Ba2SrMg2As4 (C2/m, #12) by hybrid DFT (HSE06) (remark: doubtful: it includes the strain energy of another functional's geometry) -> ΔH_mix relative to Ba3Mg2As4 (C2/m) and Sr3Mg2As4 (C2/m) -16.30 meV atom⁻¹